DFT results

We ran r2SCAN+rVV10 on a free-standing (100) film of 6 cation layers cut from polar orthorhombic (Pca21) Hf0.5Zr0.5O2 (polar axis c, Hf and Zr in alternate planes, 1×2 cell, bare, doped with 2 Nd for Hf and 1 O vacancy per 51 Å² cell, dopants in the second cation layer at the face with the lower vacuum level before doping) (remark: not checked against measurements; the doped film is only metastable) and found that its ⟨ECoN⟩ of Nd is 6.05, its average Nd bond length is 2.363 Å, its average net Bader charge per Nd atom is 2.13 e, its shortest Nd–Nd distance is 3.53 Å, its distance from the O vacancy to the nearest Nd atom is 2.01 Å and its average change in bond vectors far from the dopants is 0.02 Å.